DFT results

crystal, symmetry, case, measured, functional, result
Tl2(SeO3)3, P21/c, -, -, DFT-HSE06, computed bandgap energy 3.7 eV
BaCa2Au4, P-1, -, -, DFT-r2SCAN, total magnetic moment per atom 0.0 μ_B/atom
La3Ru8B6, Fmmm, -, -, DFT-PBEsol, B0 204 GPa
Zr5Ir3, P6122, -, -, DFT-r2SCAN, ΔHf -0.8 eV atom⁻¹
KGdPdO3, C2/m, -, -, DFT-r2SCAN, ΔHf -2.1 eV atom⁻¹
Sr6Ru3O14, P3, -, -, DFT-HSE06, computed bandgap energy 0.7 eV
Mn3Co4Al, I4/mmm, (114) facet, -, DFT-r2SCAN, surface energy per unit area 2.4 J/m2
LuMoO4, C2/c, -, -, DFT-r2SCAN, G 77 GPa; elastic modulus (E) 202 GPa
La8GaAl7O24, Pm-3m, -, -, DFT-HSE06, calculated density 6.70 g/cm³; decomposition energy ΔEd (compound minus competing phases) 13 meV per atom
LiSnTe2, R-3m, -, -, r²SCAN+rVV10, ΔHf -0.6 eV atom⁻¹
Mn7GaN, P4mm, -, -, DFT-r2SCAN, volume 14 Å³ per atom
Li3PaS4, P2/c, -, -, r²SCAN+rVV10, ΔHf -1.7 eV atom⁻¹
Ca3PbTe4, Cmmm, -, -, r²SCAN+rVV10, calculated density 5.29 g/cm³; decomposition energy ΔEd (compound minus competing phases) 16 meV per atom; cohesive energy per atom 4.01 eV atom⁻¹
InWO4, Cmmm, neutral O monovacancy, -, DFT-r2SCAN, vacancy-induced Δμ_tot 0.00 μB
CaYF5, C2/c, -, -, DFT-HSE06, computed minimum direct band gap 9.44 eV
ZnSnBi2, I-42d, (211) facet, -, DFT-r2SCAN, surface energy per unit area 0.4 J/m2
Mo2MnB2, P4/mbm, (221) facet, -, DFT-r2SCAN, work function φ 4.5 eV
Ca3Al3N5, P-1, -, -, DD-RSH-CAM, computed bandgap energy 4.4 eV
Ni3PtSb8, P2/m, -, -, DFT-r2SCAN, mean formation energy of a set of vacancies 1.68 eV
Pd7InGe2, I4/mmm, (103) facet, -, DFT-r2SCAN, work function φ 4.4 eV
Sc11Ge10, I4/mmm, Be in an interstitial position, -, DFT-r2SCAN, binding energy of a single interstitial Be atom -1.37 eV; ΔV_rel(Be_i) 11.6 Å^3; ΔM_tot of the cell on adding one Be atom 1.95 μB
Sr2ZnP2, Cmc21, -, -, DFT-HSE06, computed minimum direct band gap 1.58 eV; computed band gap with SOC 1.54 eV
thortveitite-type indium germanate, C2/m, -, band gap 4.43 eV, DFT-HSE06, computed minimum direct band gap 3.83 eV; computed band gap with SOC 3.82 eV
Ba2CaO3, P-3m1, -, -, the RPA on the rivals' mixture (on r²SCAN's orbitals), E_RPA(compound) − E_RPA(competing phases) 86 meV per atom
BaNi4Sn12, Im-3, -, -, DFT-r2SCAN, calculated density 7.52 g/cm³; decomposition energy ΔEd (compound minus competing phases) 43 meV per atom; cohesive energy per atom 3.69 eV atom⁻¹; N(EF) 0.45 per eV per atom
Ti6ON2, P-31m, -, -, r²SCAN+rVV10, computed bandgap energy 0.0 eV
Co4Pt5, I4/mmm, -, -, DFT-r2SCAN, B0 242 GPa
Li2CdTiO4, P4122, "neutral O monovacancy, O-rich", -, DFT-r2SCAN, defect formation enthalpy ΔHf 4.1 eV
MnFeGa, P63/mmc, -, -, DFT-r2SCAN, computed bandgap energy 0.0 eV
hexagonal diplatinum silicide, -, (11-21) facet, -, the study of adsorption in HSE06 (starting from r²SCAN's structures), H adsorption energy (HSE06) -0.71 eV
Y4Ir2NCl, R-3m, no spin, -, r²SCAN+D4, volume 21 Å³ per atom
CaIrIn, Pnma, -, -, DFT-r2SCAN, computed bandgap energy 0.0 eV